Computed values

At the scalar-relativistic LDA level, an isolated neutral Kr–I atom pair (lowest potential curve found, separated-atom asymptote set to zero) (remark: not checked against measurements) shows an interaction energy (2.2 Å apart) of 3.148 eV, an interaction energy (2.4 Å apart) of 1.298 eV, an interaction energy (2.6 Å apart) of 0.401 eV, an interaction energy (2.8 Å apart) of 0.003 eV, an interaction energy (3 Å apart) of -0.144 eV and an interaction energy (3.25 Å apart) of -0.174 eV.
According to scalar-relativistic Hartree-Fock, an isolated Nb⁰–Nb⁰ atom pair (lowest potential curve found, separated-atom asymptote set to zero) (remark: not checked against measurements) has an interaction energy (1.3 Å apart) of 44.09 eV, an interaction energy (1.4 Å apart) of 27.06 eV, an interaction energy (1.5 Å apart) of 16.64 eV, an interaction energy (1.6 Å apart) of 10.14 eV, an interaction energy (1.8 Å apart) of 4.146 eV and an interaction energy (2 Å apart) of 1.978 eV.